First-principles data

LAK + Landauer transport gives Al at the Σ13 (431)[-111] symmetric tilt grain boundary in bcc Mo (substituting for Mo, 3.95 solute atoms per nm²) (remark: the same calculation in r2SCAN missed its lab check on pure metals' clean boundaries; may not be converged) a specific resistance added to the clean boundary's of 0.289 fΩ m², a specific resistance of 1.15 fΩ m², a mean electron reflection probability of 56.7 % and a Landauer conductance per area of 0.4922 ×10¹⁵ S/m².